DFT results

CsMgBeCl$_5$ (P1, triclinic)
functional: PET-OMat-S (machine-learned potential)
speed of sound (shear waves, polycrystal): 1.469 km s⁻¹
Debye temperature derived from elastic moduli: 153.6 K

stannite BeCu$_2$SnSe$_4$
functional: r2SCAN+SOC
volume per atom: 22 A^3/atom